Simulation summary

Formula, Space group, Case, Theory, Enthalpy of solution of Sr [eV], Solution energy of Sr at the solubility limit [eV], V(cell with one Sr solute) − V(pristine cell) [Å³]
ScHf3N, Pmn21, dilute Sr solute, DFT (r2SCAN), 2.60, 2.60, 10.4